Computed values

Task: estimate the harmonic transition-state theory on RPBE//rev-vdW-DF2 result for O elimination from cyclo[CH(O)CH2CH2CHCHCH2CH2CH]* on Rh(100) to give cod* + O* (cod: 1,5-cyclooctadiene).
Answer: log10 of the forward rate coefficient in s⁻¹ at 200 °C 5.1, log10 of the forward rate coefficient in s⁻¹ at 300 °C 6.6, log10 of the forward rate coefficient in s⁻¹ at 400 °C 7.7 and log10 k_b (s⁻¹ per site, unit coverages) at 300 °C 1.4